First-principles data

Sn_4 adsorbed on NH-for-N substituted TiN(111) (the next N layer fully replaced by NH), unreacted with the surface / PBEsol (remark: the same calculation in r2SCAN+rVV10 missed its lab check; a lower flat form between the capping groups may have been missed; an idealized termination) / energy of the heaped or upright form less the flat-lying form: -0.13 eV
single gas-phase pair of neutral Ni atoms, lowest electronic state found, spin-unrestricted / scalar-relativistic r2SCAN / expectation value of S² at a separation of 2 Å: 2.04
YRu3B2 (P6/mmm), r2SCAN structure / r2SCAN + SOC + Boltzmann transport with a constant mean free path (remark: the same calculation in r2SCAN missed its lab check) / Hall carrier density at 295 K from the absolute value of the average Hall coefficient: 39.7 ×10²² cm⁻³ / Hall mobility at 295 K divided by the mean free path in nm: 0.137 cm²/Vs
wz-Al0.75Sc0.25N:Mg,Ti with 8.33% Mg and 8.33% Ti as percentages of all cation sites, stress-free, one quasi-random Al28Sc12Ti4Mg4N48 cell / r2SCAN+rVV10 / mean Bader net atomic charge on aluminum: 2.49 e / mean Bader net atomic charge on titanium: 2.04 e / mean Bader net atomic charge on scandium: 1.89 e / mean Bader net atomic charge on magnesium: 1.70 e / mean Bader net atomic charge on nitrogen: -2.24 e
low-density a-InGaZnO4 model with ρ = 5.53 g·cm⁻³, O atom (bonded to 1 In, 1 Ga and 1 Zn; to 1 In, 1 Ga and 2 Zn without the defect; 1.59 Å from the defect) at interstitial H (charge -1; as a hydroxyl; nearest metals Zn at 2.4 Å, Zn at 2.5 Å, Zn at 2.7 Å, In at 3.2 Å and Ga at 3.3 Å) / LAK on r2SCAN geometries (remark: such values missed their lab check; a learned potential made the glass; it may ionize in a larger cell; metals trap two of the electrons, and in HSE06 such forms are almost never as stable as charge +1; includes a lasting rearrangement of the glass) / ¹⁷O quadrupole coupling constant (C_Q): -2.48 MHz
conversion of surface-bound MoOF4 and AlH3 into surface-bound AlH3F and MoOF3 on Mo(110) / rev-vdW-DF2 (remark: a reactant or product has no intact minimum; further bonds break past the saddle) / r(Mo···F) of the scissile bond in the transition structure: 2.19 Å / d_TS(F-Al), forming bond: 2.16 Å / magnitude of the imaginary frequency at the transition state in the rigid-slab approximation: 155 cm⁻¹ / q_ads(TS), net Bader charge: -2.16 e / E_ZPE(TS) − E_ZPE(IS): -0.03 eV
cubic Sc2O3 (Ia-3, #206), Cu_Sc center, on the 8a site with 6 O neighbours at a mean 2.12 Å / r²SCAN (remark: the spin is unsure) / local magnetic moment on the Cu atom in charge state 0, within its PAW sphere: 0.94 μ_B / local magnetic moment on the Cu atom in charge state -1, within its PAW sphere: 0.67 μ_B
aqueous [MoOF5(OH)]²⁻, pentagonal bipyramidal, singlet / B3LYP-D4/C-PCM with 12 explicit outer waters / average first-shell Mo–F distance: 1.986 Å / mean Mo=O distance: 1.703 Å / Mo–O(H) bond length (avg.): 1.977 Å / number of solute–outer water hydrogen bonds with the solute as donor: 1 / no. of H-bonds accepted from outer H₂O: 7
gaseous BMe2(OAc), name: (acetato)dimethylborane / CCSD(T)//ωB97X-D3(BJ) (remark: not checked against measurements) / vertical IP: 10.83 eV / first adiabatic ionization energy: 9.60 eV
Sb in place of one Ti atom 2.2 Å below the Ti(0001) surface / r2SCAN+rVV10 on rescaled rev-vdW-DF2 geometries (remark: the same calculation in rev-vdW-DF2 missed its lab check on pure metals; magnetic, but relaxed without spin; reference state: magnetic, but relaxed without spin) / energy of segregation from the corresponding site 4.5 Å deep to this site (negative if favorable): 0.40 eV
the gas-phase ion-pair formation e⁻ + ZnMeBr → ZnMe⁺ + Br⁻ + e⁻ / PBE0-D3(BJ)//ωB97X-D3(BJ) (remark: not checked against measurements) / 0 K thermochemical limit for the reaction: 8.13 eV
isolated neutral Cr–Pt atom pair, lowest electronic state found, head-on collision, by centre-of-mass energy / scalar-relativistic CCSD(T) (remark: not checked against measurements) / distance of closest approach r_0 at E = 300 eV: 0.857 Å / distance of closest approach r_0 at E = 1000 eV: 0.643 Å / distance of closest approach r_0 at E = 3000 eV: 0.4631 Å
gallium aluminum nitride (GaAl7N8) (Cm, #8), Mo_i center, an ordered alloy / HSE06 (remark: a lower state may be missing; this method missed its lab check on levels) / photoluminescence linewidth at room temperature for recombination of a valence-band hole with the defect in charge state +1: 0.57 eV
aluminum nitride (AlN) (P63mc, #186), wurtzite structure, under a constant hydrostatic tension of 2 GPa, in shear on (0001) along [1-100], other stresses relaxed, stress and strain counted from the hydrostatic state / r²SCAN / stiffness of the softest long-wavelength acoustic mode at a shear strain of 28%: 11.2 GPa
OH-terminated α-cristobalite SiO2(101) bearing 4.9 single Si–OH groups per square nanometer, O atom (in C4H8O; bonded to C, and to Si of the surface) of reacted butanal (turned into C4H9O2 (with OH from the slab, on Si)), coverage 0.61 per nm² / r2SCAN ΔSCF on r2SCAN+rVV10 geometries (remark: its lab check passed, but had no case like this; other products may be lower) / E_B(O 1s) (adsorbate-free surface E_vac = 0, calibrated to one experimental line): 537.78 eV / O 1s core-level shift with respect to the substrate line: -0.19 eV / O 1s initial-state shift vs. the substrate line: -0.07 eV / final-state contribution to the O 1s core-level shift relative to the substrate peak: -0.12 eV
Ir (111), bare, reaction MoOCl4 → MoOCl3* + Cl*, 1.02 nm² cell, gas at 10 Pa / transition-state theory on rev-vdW-DF2//r2SCAN+rVV10 (remark: this method missed its lab check on sticking probabilities; a lower, reacted state exists; other bonds change too; the adsorbed molecule has a nearly broken bond) / Arrhenius parameter E_a for the rate constant from the adsorbed state at 250 °C: 0.18 eV / log10(k/s⁻¹) from the adsorbed state at 250 °C: 11.1 / log10(r_fwd / s⁻¹) per site at 250 °C, reverse reaction neglected: 4.2
porous low-k organosilicate glass (SiCOH) with two methyl groups per three Si atoms (simulated as Si27C18O45H54), reaction Si-CH3 + NH3 → Si-NH2 + CH4 of one molecule with one Si-CH3 bond, at one 1.84 Å bond picked as typical, with the attacked Si bonded to 3 O and 1 C, and the leaving C to 3 H and 1 Si at angles of 109°, 111° and 112° to the bond / PBE0-D3(BJ) on r2SCAN+rVV10 geometries (remark: the glass is a bond-switching model) / theoretical Γ-point band gap of the cell before the molecule is introduced: 7.70 eV / theoretical E_g(Γ) of the cell in the reactant complex: 6.83 eV / theoretical supercell bandgap at the Γ point in the transition state: 5.52 eV / theoretical zone-centre energy gap of the cell at the product geometry: 6.96 eV
bare MgO(100) surface, N atom (bonded to 2 C and Ti) of intact adsorbed Ti(NMe2)4, coverage 0.71 per nm² / HSE06 ΔSCF on r2SCAN+rVV10 geometries (remark: not checked against measurements) / N 1s photoemission binding-energy shift ΔE_b from the N site bonded to 2 C and Ti in an isolated TDMAT molecule: -0.79 eV
H interstitial defect in the vicinity of the monoclinic HfO2(001)/a-SiO2 interface, 0.9 Å into the amorphous SiO2 from interface 1, bonded to 1 O at charge +1, bonded to 1 Si at charge -1, Fermi level at the VBM of monoclinic HfO2, against H2 molecules / r²SCAN (remark: one site in one model; not checked against measurements) / E_form(q = +1): -2.83 eV / E_form(q = -1): 4.13 eV
gas-phase reaction GaMeF2 → GaMeF + F / r2SCAN-D4//PBE0-D3(BJ) (remark: not checked against measurements) / bond dissociation enthalpy (BDE) at 298 K: 527.3 kJ mol⁻¹
V_Si near the interface of a pseudomorphic Si0.75Ge0.25 epilayer on Si(001), 4.8 Å into the Si from interface 1, at a site bonded to 4 Si / HSE06 (remark: one site in one model; this method missed its lab check) / isotropic Si-29 hyperfine coupling constant of the atom with the largest spin density, charge state +1: -277.2 MHz
gaseous SeCl(SMe), name: chloro(methanethiolato)selenium / ωB97M-V//ωB97X-D3(BJ) / weight of Se-centered 4p orbitals in the vertical-ionization hole orbital: 71 % / weight of Cl-centered 3p orbitals in the vertical-ionization hole orbital: 17 % / weight of S-centered 3p orbitals in the vertical-ionization hole orbital: 6 % / √⟨r²⟩ of the orbital emptied upon vertical ionization: 1.8 Å
lithium silver germanide (Li2AgGe) (R-3m, #166), r2SCAN structure / r2SCAN + Boltzmann transport with a constant mean free path (remark: this method missed its lab check; so anisotropic that a polycrystal's value can lie far from the mean) / normal Hall coefficient at 295 K (low field along a, negative for n-type conduction): 4.42 ×10⁻¹⁰ m³/C / low-field ordinary Hall coefficient R_H at 295 K for B ∥ c: 4.00 ×10⁻¹⁰ m³/C / direction-averaged ordinary low-field Hall coefficient R_H at 295 K (negative for electrons): 4.28 ×10⁻¹⁰ m³/C
Mn at the Σ3(111)[1-10] symmetric tilt CTB of fcc Cu, substituting for Cu, 3.01 solute atoms per nm² / LDA + Landauer transport (remark: the same calculation in r2SCAN missed its lab check on pure metals' clean boundaries; the solute hardly binds there; the solute's site lies off the boundary plane; what a magnetic solute adds depends strongly on the functional; may not be converged) / Δγ_GB (specific resistance change from the clean GB): 0.174 fΩ m² / area-normalized resistance: 0.199 fΩ m² / average electron reflection coefficient: 18.2 % / area-normalised Landauer conductance, G/A: 0.9131 ×10¹⁵ S/m²